Computed values

Within hybrid DFT (HSE06), the Hf6ZrTi2 (10-10) surface (space group P6/mmm, #191) (4.2 Å thick layer) is found to have a work function of 3.46 eV.
Within DFT (r2SCAN), Sb(Hf)^{0} (4-fold site) in Hf5Sb3 (space group Fmmm, #69) (supercell of 32 atoms) is found to have a density of states within about 0.4 eV of the Fermi level of 0.425 states/eV per atom.
the Mg2SnSiAs4 (100) surface (space group I-4, #82) (6.0 Å thick layer) was studied in HISS, where its theoretical smallest direct gap equals 2.054 eV.
the GeSi5 (010) surface (space group P21/m, #11) (slab thickness 7.7 Å, H-passivated) was studied in r2SCAN+rVV10, where its ionization energy equals 4.83 eV.
Zn(Al) in Cu2AlBS4 (space group I-4, #82) (1/4 substitution) was studied in DD-RSH-CAM (remark: doubtful: the moment doesn't fit the electron count, so bands are partly filled on this k-mesh), where its theoretical widest gap near the Fermi level equals 3.148 eV, its theoretical gap between filled and empty levels equals 0.000 eV, its net spin moment of the cell equals 0.750 μB and its largest spin moment on one atom equals 0.044 μB.
Ta14SiGe (space group Cmmm, #65) was studied in BEEF-vdW (remark: doubtful: it includes the strain energy of another functional's geometry), where its energy of mixing from Ta7Ge and Ta7Si in the I4/mmm structure equals 0.255 meV/atom.
Within hybrid DFT (HSE06), the MgBeSe2 (010) surface (space group Cm, #8) (3.8 Å thick layer) is found to have an ionization energy of 6.87 eV.
Within DFT (r2SCAN), Hg2Zn3SeTe4 (space group Cm, #8) is found to have a lattice constant a of 7.610 Å, a lattice constant b of 4.394 Å and a lattice constant c of 18.13 Å.